{"formula": "La6Ga11TaO28", "sg": "C2", "case": "ion: Bi3+, site: La4", "xc": "r²SCAN with spin-orbit coupling, ΔSCF scaled to measurement", "energy of Bi³⁺'s A band in absorption [eV]": 4.241}
{"formula": "La2Ga4O9", "sg": "Pbam", "xc": "r²SCAN with spin-orbit coupling, ΔSCF scaled to measurement", "energy of Bi³⁺'s A band in absorption [eV]": 4.019}